First-principles data

tetragonal LaIr5Pd2Ga9 in I4mm, #107 by r²SCAN -> net magnetization 0.00 μ_B/atom
RbZnAs in P4/nmm by r2SCAN+rVV10 -> net magnetization 0.00 μ_B/atom
CrB-type ThPt by PBEsol -> net magnetization 0.00 μ_B/atom
trigonal LiLaPo2 in P3m1, #156 by r2SCAN+rVV10 -> net magnetization 0.00 μ_B/atom
monoclinic K2Li2HfTe4 in C2/m, #12 by r²SCAN -> net magnetization 0.00 μ_B/atom
tetragonal zinc aluminum sulfide in I-4, #82 by r²SCAN -> net magnetization 0.00 μ_B/atom
cubic MgCuSb in F-43m, #216 by r2SCAN+rVV10 -> net magnetization 0.00 μ_B/atom
orthorhombic AgInSnS4 in Imma, #74 by r²SCAN -> net magnetization 0.00 μ_B/atom
CsWO3F in Cm by r²SCAN -> net magnetization 0.00 μ_B/atom
trigonal Pd2SnTe6 in P-3m1, #164 by r²SCAN -> net magnetization 0.00 μ_B/atom
SrAl2O4 in I-4 by r²SCAN -> net magnetization 0.00 μ_B/atom
monoclinic Dy4TiS6 in C2/m, #12 by r²SCAN (remark: 4f moments left out) -> net magnetization 0.17 μ_B/atom
Ca2Yb2Sb2Te in P212121 by r2SCAN+rVV10 -> net magnetization 0.00 μ_B/atom
trigonal CdZrBr6 in P-31c, #163 by r2SCAN+D4 -> net magnetization 0.00 μ_B/atom
cubic palladium diantimonide in Pa-3, #205 by r²SCAN -> net magnetization 0.00 μ_B/atom
CaPdSi3 in I4mm by PBEsol -> net magnetization 0.00 μ_B/atom